LAK on r2SCAN geometries gives a Ga atom (bonded to 4 O; 2.54 Å from the defect) at interstitial H (charge -1; as a hydroxyl; nearest metals Zn at 2.5 Å, Ga at 2.5 Å, In at 2.6 Å, In at 2.7 Å and Zn at 3.0 Å) in low-density a-InGaZnO<sub>4</sub> (ρ = 5.24 g/cm³) (remark: such values missed their lab check; a learned potential made the glass; metals trap two of the electrons, and in HSE06 such forms are almost never as stable as charge +1; includes a lasting rearrangement of the glass) a ⁷¹Ga quadrupolar coupling constant C_Q of -22.3 MHz.